DFT results

clean TiN(100), reaction Et2S → C2H5S* + C2H5* (Et2S = diethyl sulfide), 1.16 nm² cell / RPBE//r2SCAN+rVV10 (remark: r2SCAN+rVV10 missed its lab check on barriers) / ETS − EIS, with the adsorbed state as initial state (IS): 1.14 eV / apparent barrier (transition state vs. separated reactants): 1.19 eV
cubic tantalum (Ta) in Im-3m, Au substituting for Ta at the (112) coherent twin boundary, after sliding sideways from the ideal structure / r2SCAN (remark: not checked against measurements) / segregation energy at the site closest to the fault plane (negative = bound): 0.042 eV
antipolar orthorhombic Hf0.5Zr0.5O2 (Pbca) with 6.25 cat.% Al, 6.25 cat.% Ga and charge-compensating oxygen vacancies (3.12% of O sites), stress-free, one quasi-random Hf14Zr14Al2Ga2O62 cell / PBEsol (remark: not checked against measurements; the polar phase is strongly distorted) / relative energy (polar Pca2_1 phase = 0): 14.4 meV per formula unit
amorphous Ta2O5 with 4.7 OH per nm², reaction O-H* + Mo(cht)(CO)3 → O-Mo(CO)3(cht·H)* (Mo(cht)(CO)3 = tricarbonyl(cycloheptatriene)molybdenum), 1.27 nm² cell, gas at 10 Pa / transition-state theory on optB88-vdW//r2SCAN+rVV10 (remark: r2SCAN+rVV10 missed its lab check on sticking probabilities; one patch of a glass that a learned potential made; the saddle may be that of another motion; the slab has a lower form; with estimated vibrations) / Arrhenius parameter Ea for the rate constant from the adsorbed state at 250 °C: 1.28 eV / log10 of the rate constant from the adsorbed state in s⁻¹ at 250 °C: 0.5 / decadic logarithm of the reverse reaction rate constant, k in s⁻¹, at 250 °C: 5.4 / log10 of the one-way (forward) rate per site in s⁻¹ at 250 °C, with no reverse reaction: -0.4
aqueous-phase scission of the Si-C linkage by H3PO4 in the Si(OH)3-CH3 cluster representing a low-κ SiCOH dielectric, 3 further explicit waters, etchant at 1 mol/L, dissociative path / B3LYP-D4/C-PCM (remark: this method missed its lab check) / Gibbs free energy increase at 25 °C between the two points that define the ωB97M-V barrier: 165.9 kJ mol⁻¹
a free-standing (110) film of 6 cation layers cut from tetragonal (P42/nmc) HfO2, indexed on a 3.6 × 3.6 × 5.2 Å cell, with 2 NH3 taken up on each face per 26 Å² cell / PBEsol on r2SCAN+rVV10 geometries (remark: not checked against measurements; the film left that phase as it relaxed, and what it became depends on the search; the phase may yet survive in DFT; sensitive to the arrangement of H) / size of the vacuum-level shift from one face to the other: 0.00 eV
dissociative electron attachment to gas-phase MnO(OH) forming OH⁻ and MnO / B2GP-PLYP-D3(BJ)//ωB97X-D3(BJ) (remark: not checked against measurements) / reaction threshold energy from thermochemistry at 0 K: 2.13 eV
Si(100)-(2×1):F with one F on each dimer atom, etch step (*Si)SiF3 → *SiF + SiF2(g) (SiF2 leaving; once the site has reacted with 2 F2), 1.18 nm² cell / ωB97M-V//r2SCAN+rVV10 (remark: not checked against measurements) / ΔE_rxn before desorption of the products: 1.89 eV